Computed values

Compound & Space group & Case & Method & Result \\
\hline
tetragonal Sc$_4$PS$_4$ & I4/m & neutral V$_\text{Sc}$, 36-atom supercell & r2SCAN+rVV10 & density of states within about 0.4 eV of the Fermi level 0.160 states/eV per atom \\
tetragonal YZr$_2$Pt$_9$ & P4/mmm & neutral V$_\text{Pt}$ (site 3 of 4), 24-atom supercell & HSE & density of states within about 0.4 eV of the Fermi level 0.264 states/eV per atom \\
trigonal Mg$_5$Pd & P31m & Pt$_\text{Pd}$, 1 out of 12 & r²SCAN & density of states within about 0.4 eV of the Fermi level 0.364 states/eV per atom \\
tetragonal Ti$_2$AgAuZn$_4$ & P4/mmm & - & GGA-PBEsol & density of states within about 0.4 eV of the Fermi level 0.893 states/eV per atom \\
tetragonal MgLaCuGa$_2$ & I-4m2 & Cd$_\text{Mg}$, 1 out of 5 & HSE12s & density of states within about 0.4 eV of the Fermi level 0.395 states/eV per atom \\
orthorhombic Y$_2$Pt$_4$ZnGa$_3$ & C222 & Ge$_\text{Ga}$ (8-fold site), 1 out of 9 & GGA-PBEsol & density of states within about 0.4 eV of the Fermi level 0.488 states/eV per atom \\
hexagonal Y$_4$ZnN$_3$ & P6$_3$/mmc & neutral H$_\text{i}$, 48-atom supercell & r2SCAN+rVV10 & density of states within about 0.4 eV of the Fermi level 0.375 states/eV per atom \\
tetragonal Sr$_2$Pt$_4$GaAl$_3$ & P-4m2 & - & GGA-PBEsol & density of states within about 0.4 eV of the Fermi level 0.491 states/eV per atom \\
rhombohedral Ni$_5$Sn & R32 & - & r²SCAN & density of states within about 0.4 eV of the Fermi level 1.121 states/eV per atom; spin polarisation near the Fermi level -48.72 %; largest spin moment on one atom 0.532 μB \\
monoclinic Y$_4$GaTeSe$_2$ & P2/m & Al$_\text{Ga}$, 1 out of 4 & GGA-PBEsol & density of states within about 0.4 eV of the Fermi level 0.402 states/eV per atom \\
tetragonal Nb$_4$MoGe$_3$ & I4/mcm & - & HSE & density of states within about 0.4 eV of the Fermi level 0.467 states/eV per atom \\
tetragonal YMnCrSi$_2$ & I-4m2 & La$_\text{Y}$, 1 out of 5 & GGA-PBEsol & density of states within about 0.4 eV of the Fermi level 0.897 states/eV per atom; spin polarisation near the Fermi level -6.29 %; net spin moment of the cell 0.877 μB; largest spin moment on one atom 2.249 μB \\
1T-SiTe2 & P-3m1 & - & rev-vdW-DF2 & density of states within about 0.4 eV of the Fermi level 0.499 states/eV per atom \\
monoclinic Fe$_5$Ni$_6$Si & C2/m & neutral V$_\text{Ni}$ (next to 7 Fe, 4 Ni and 1 Si), 24-atom supercell & HSE & density of states within about 0.4 eV of the Fermi level 0.324 states/eV per atom; spin polarisation near the Fermi level -32.88 %; net spin moment of the cell 37.12 μB; largest spin moment on one atom 3.294 μB \\
hexagonal Ca$_2$PdAl$_3$ & P6$_3$/mmc & Sr$_\text{Ca}$, 1 out of 12 & GGA-PBEsol & density of states within about 0.4 eV of the Fermi level 0.429 states/eV per atom \\
tetragonal YOs$_2$Si$_2$ & I4/mmm & neutral Os$_\text{Si}$, 25-atom supercell & HSE & density of states within about 0.4 eV of the Fermi level 0.409 states/eV per atom \\
Nb6Mo5Pt & C2/m & neutral Mo-on-Nb antisite (next to 7 Mo, 6 Nb and 1 Pt), 24-atom cell & r2SCAN+SOC & density of states within about 0.4 eV of the Fermi level 0.568 states/eV per atom \\
monoclinic WRuNi$_2$Si$_5$ & C2 & - & r²SCAN & density of states within about 0.4 eV of the Fermi level 0.326 states/eV per atom \\
trigonal Mg$_2$ZrPt$_3$ & P-3m1 & Cd$_\text{Mg}$ (site 3 of 3), 1 out of 12 & HSE & density of states within about 0.4 eV of the Fermi level 0.396 states/eV per atom \\
tetragonal Sr$_2$Ru$_2$O$_7$ & I4$_1$/amd & N$_\text{O}$ (next to 4 Sr), 1 out of 28 & GGA-PBEsol & density of states within about 0.4 eV of the Fermi level 0.690 states/eV per atom; spin polarisation near the Fermi level -10.50 %; largest spin moment on one atom 1.292 μB \\
NbPdSi & Pnma & - & r2SCAN-L & density of states within about 0.4 eV of the Fermi level 0.562 states/eV per atom \\
monoclinic HfNi$_2$Si$_3$ & C2/m & neutral C$_\text{i}$, 48-atom supercell & r²SCAN & density of states within about 0.4 eV of the Fermi level 0.322 states/eV per atom \\
D022 VAl$_3$ & - & Mg$_\text{Al}$ (site 1 of 2), 1 out of 27 & GGA-PBEsol & density of states within about 0.4 eV of the Fermi level 0.336 states/eV per atom \\
LaRhAl5 & P4/mmm & neutral La vacancy, 28-atom cell & r2SCAN+SOC & density of states within about 0.4 eV of the Fermi level 0.337 states/eV per atom \\